{"formula": "Rh(111) surface under thermal ALD of Rh with RhH(CO)4, O2 and NH3 supplied in turn", "case": "doses: 10 Pa for 2 s then 100 Pa for 10 s then 100 Pa for 10 s, with 5 s purges", "xc": "a mean-field microkinetic model on rev-vdW-DF2 (worse than guessing on published processes)", "remark": "this model missed its lab check; the model has no sink for the precursor's carbon, so any that stays limits growth; no sign that the precursor is stable; the precursor may go on decomposing, so the real window may end far lower; the film may be impure", "top of the ALD temperature window over a 50 to 400 °C sweep [°C]": 75}